LaCuGe2Si [I4mm] | GGA-PBEsol | DOS within ~0.2 eV of EF 0.348 states/eV per atom | direction-averaged Drude plasma frequency 5.679 eV | ab-plane unscreened plasma frequency 6.636 eV | Drude plasma energy ħω_p along the c axis 2.945 eV | directionally averaged resistivity–mean free path product 13.47 10⁻¹⁶ Ω m² | ab-plane ρ × λ 10.09 10⁻¹⁶ Ω m²
ordered Cs0.5Li0.5GaS2 [I-4] | PET-OMAD-S (machine-learned potential) | formation energy from the elements -0.91 eV/atom
LiScSn2O6 [R3], +1.2% axial strain in the [0001] direction | GGA-PBEsol | lowest optical-branch frequency at the BZ center (negative for an imaginary mode) 161.7 cm^-1
Ba2SrZn [Cmm2] | r2SCAN+SOC | volume 46.5 Å3/atom